Simulation summary

Crystal & Symmetry & System & measured & Functional & Result \\
\hline
NbMoW6 & Pmmm & 1 + 1 superlattice & - & r2SCAN meta-GGA & density 16.67 g/cm³; mean distance to the nearest neighbour 2.737 Å; lattice constant a 3.183 Å; lattice constant b 4.495 Å; lattice constant c 8.995 Å; mean distance from Nb to its 8 nearest neighbours 2.770 Å \\
ordered Ga0.5Al0.25In0.25O & R-3m & 2 + 2 superlattice & - & r2SCAN meta-GGA & density 5.906 g/cm³; mean distance to the nearest neighbour 2.022 Å; lattice constant a 2.991 Å; lattice constant c 75.16 Å; mean distance from Al to its 6 nearest neighbours 1.961 Å; mean distance from In to its 6 nearest neighbours 2.121 Å \\
W2C3 & Cmcm & - & - & r2SCAN meta-GGA & density 13.95 g/cm³; mean distance to the nearest neighbour 1.871 Å; lattice constant a 2.827 Å; lattice constant b 17.54 Å; lattice constant c 3.876 Å; mean distance from C to its 2 nearest neighbours 1.904 Å \\
HfZrInN & P2/m & 1 + 1 superlattice & - & r2SCAN meta-GGA & density 9.687 g/cm³; mean distance to the nearest neighbour 2.459 Å; lattice constant a 5.627 Å; lattice constant b 3.250 Å; lattice constant c 7.702 Å; β of the conventional cell 104.1 ° \\
NbWFe2Co8 & P-4m2 & 1 + 1 superlattice & - & DFT (PBEsol) & density 10.44 g/cm³; mean distance to the nearest neighbour 2.398 Å; lattice constant a 4.590 Å; lattice constant c 6.495 Å; mean distance from Nb to its 16 nearest neighbours 2.739 Å; mean distance from W to its 16 nearest neighbours 2.706 Å \\
diniobium carbide & P-3m1 & - & density 7.85 g/cm³ (Mo2C type, x-ray), a = 3.122, c = 4.964 Å (Mo2C type) & r2SCAN meta-GGA & density 7.755 g/cm³; mean distance to the nearest neighbour 2.198 Å; lattice constant a 3.133 Å; lattice constant c 4.983 Å; mean distance from Nb to its 3 nearest neighbours 2.198 Å \\
cadmium metasilicate & Pm-3m & - & CdSiO3 (orthorhombic): density 4.93 g/cm³ (298 K) & HSE06 hybrid DFT & density 6.862 g/cm³; mean distance to the nearest neighbour 1.935 Å; lattice constant a 3.573 Å; mean distance from Cd to its 12 nearest neighbours 2.527 Å \\
ordered IrRh2Al1.5Ga1.5 & Pmmm & 2 + 2 superlattice & - & r2SCAN meta-GGA & density 11.18 g/cm³; mean distance to the nearest neighbour 2.588 Å; lattice constant a 2.995 Å; lattice constant b 8.992 Å; lattice constant c 11.98 Å; mean distance from Ga to its 8 nearest neighbours 2.601 Å \\